DFT results

DFT (PBE) run on hexagonal Mo6Mn6P7 (P-6) finished: lattice constant a = 9.362 Å, lattice constant c = 3.307 Å
DFT (PBE) run on hexagonal Ni3N, ε_biax = +1% in the (0001) plane finished: lattice constant a = 4.655 Å, lattice constant c = 4.257 Å, density = 7.904 g/cm³, mean distance to the nearest neighbour = 1.886 Å, shortest distance from N to its first shell of neighbours = 1.886 Å, longest distance from N to its first shell of neighbours = 1.886 Å [lab value: unstrained Ni3N (P6322): a = 4.622, c = 4.306 Å; unstrained Ni3N (hexagonal, P6322): density 7.66 g/cm³]
DFT (PBE) run on trigonal Ga3AlN4 (P3m1) finished: lattice constant a = 3.195 Å, lattice constant c = 10.39 Å, density = 5.282 g/cm³, mean distance to the nearest neighbour = 1.942 Å
DFT (PBEsol) run on tetragonal Fe2Pt3Ni3 (P4mm) finished: lattice constant a = 3.746 Å, lattice constant c = 7.170 Å, density = 14.41 g/cm³, mean distance to the nearest neighbour = 2.519 Å